DFT results

an Al vacancy near the interface of Al2O3 on Al0.25Ga0.75N(0001), 0.8 Å into the Al0.25Ga0.75N from interface 1, the Ga face, (0001), of Al0.25Ga0.75N against Al2O3, at a site bonded to 3 N + 1 O
functional: HISS
remark: one site in one model; a metastable level in HSE06; includes a wider rearrangement of the stack; not converged with the cell's size; the same calculation in HSE06 missed its lab check
+2/-1 CTL relative to the Al$_{0.25}$Ga$_{0.75}$N VBM: 2.13 eV

Al vacancy near the interface of SiO$_{2}$ deposited on the polar faces of Al$_{0.25}$Ga$_{0.75}$N, Al$_{0.25}$Ga$_{0.75}$N (000-1) N-face against SiO$_{2}$, interface 2, 3.9 Å into Al$_{0.25}$Ga$_{0.75}$N, site bonded to 4 N
functional: TASK
remark: one site in one model; a metastable level in HSE06; not converged with the cell's size; the same calculation in HSE06 missed its lab check
-1/-2 CTL relative to the Al$_{0.25}$Ga$_{0.75}$N VBM: 1.09 eV

Se-substituted N dangling bond with two Si back-bonds near the Si$_{3}$N$_{4}$/polar Al$_{0.25}$Ga$_{0.75}$N interfaces, a-Si$_{3}$N$_{4}$/Al$_{0.25}$Ga$_{0.75}$N(000-1) N-face, interface 2, 1.8 Å into the a-Si$_{3}$N$_{4}$
functional: HISS
remark: one site in one model; the same calculation in HSE06 missed its lab check
+1/0 CTL relative to the Al$_{0.25}$Ga$_{0.75}$N VBM: 1.68 eV